Simulation summary

NiPt$_{4}$U [F$\bar{4}$3m, #216] by PBEsol (remark: doubtful) -> DOS within ~0.4 eV of E$_{F}$ 1.484 states/eV per atom
GaIr$_{3}$Si$_{4}$Y$_{2}$ [P$\bar{4}$m2, #115] by mBEEF -> DOS within ~0.4 eV of E$_{F}$ 0.455 states/eV per atom
Hf$_{6}$Ir$_{5}$Rh [P$\bar{1}$, #2], neutral Ir-site vacancy (next to 7 Hf and 4 Ir), 24-atom cell by r²SCAN+rVV10 -> DOS within ~0.4 eV of E$_{F}$ 0.460 states/eV per atom
CaIn$_{2}$Pd$_{4}$Sn [R$\bar{3}$m, #166], neutral In on the Pd site (14-fold site), 32-atom cell by HSE12s -> DOS within ~0.4 eV of E$_{F}$ 0.289 states/eV per atom
Al$_{7}$CoIr$_{8}$ [Cmmm, #65], middle pair by r2SCAN -> DOS within ~0.4 eV of E$_{F}$ 0.152 states/eV per atom, spin polarization near the Fermi level 3.22 %, net μ$_{spin}$ per cell 5.124 μ_B, highest spin moment of any atom 2.080 μ_B
Sr3Zn3Al [P-1], neutral Zn-on-Sr antisite (7-fold site), 28-atom cell by r2SCAN -> DOS within ~0.4 eV of E$_{F}$ 0.611 states/eV per atom
Ca$_{3}$Ni$_{2}$Sn$_{4}$ [C2/m, #12], Ga incorporated on the Sn sublattice (9-fold site), 1 in 16 by PBEsol -> DOS within ~0.4 eV of E$_{F}$ 0.524 states/eV per atom
Fe$_{3}$LaO$_{9}$Sr$_{2}$ [P$\bar{3}$m1, #164], neutral Fe-site vacancy (site 1 of 2), 45-atom cell by r2SCAN -> DOS within ~0.4 eV of E$_{F}$ 0.142 states/eV per atom, spin polarization near the Fermi level 5.95 %, net μ$_{spin}$ per cell 30.85 μ_B, highest spin moment of any atom 3.397 μ_B
As$_{4}$Ca$_{2}$MnNi$_{3}$ [C222, #21], La incorporated on the Ca sublattice, 1 in 6 by PBEsol -> DOS within ~0.4 eV of E$_{F}$ 0.497 states/eV per atom, spin polarization near the Fermi level -2.34 %, net μ$_{spin}$ per cell 10.54 μ_B, highest spin moment of any atom 3.217 μ_B
B2 RuAl [Pm-3m], Bi substituting for Ru, 1 in 16 by HSE06 -> DOS within ~0.4 eV of E$_{F}$ 0.381 states/eV per atom
GePtYb [Pnma, #62] by r²SCAN+D3(BJ)-ATM -> DOS within ~0.4 eV of E$_{F}$ 3.648 states/eV per atom
Al$_{6}$ScTi [P4/mmm, #123], neutral Sc on the Al site (next to 8 Al and 4 Ti), 32-atom cell by HSE06 -> DOS within ~0.4 eV of E$_{F}$ 0.329 states/eV per atom
La$_{2}$NiZn$_{3}$ [Pmm2, #25] by BEEF-vdW -> DOS within ~0.4 eV of E$_{F}$ 0.892 states/eV per atom
NiAuTe4 [P2/m] by MS1 -> DOS within ~0.4 eV of E$_{F}$ 0.512 states/eV per atom
Fe$_{9}$Hf$_{2}$Zr [R$\bar{3}$m, #166], neutral Hf-site vacancy, 36-atom cell by PBEsol -> DOS within ~0.4 eV of E$_{F}$ 1.073 states/eV per atom, spin polarization near the Fermi level -7.18 %, net μ$_{spin}$ per cell 39.11 μ_B, highest spin moment of any atom 1.847 μ_B
YSc2Al [P4/mmm], neutral Al-on-Y antisite, 32-atom cell by vdW-DF-cx -> DOS within ~0.4 eV of E$_{F}$ 1.232 states/eV per atom